Computed values

| Crystal | System | Theory | Remark | Result |
|---|---|---|---|---|
| amorphous InGaZnO4 of low density (5.24 g/cm³) | In atom (bonded to 6 O at 2.05 to 2.42 Å), defect-free, quenched sample 5 | HSE06 on r2SCAN geometries | such values missed their lab check, which had only other elements; a learned potential made the glass | quadrupole coupling constant C_Q of ¹¹⁵In -283 MHz |
| a-SiO<sub>2</sub> with a surface OH coverage of 4.1 per nm² | reaction O-H* + SiH3(nBu) → O-SiH2(nBu)* + H2 (SiH3(nBu) = butylsilane), 1.45 nm² periodic slab model | r2SCAN+rVV10 | not checked against measurements; one patch of a glass that a learned potential made; the slab has a lower form | energy change of reaction from isolated reactants to adsorbed products -1.36 eV; net reaction energy with reactants and products at infinite separation -1.33 eV; product desorption energy 0.03 eV |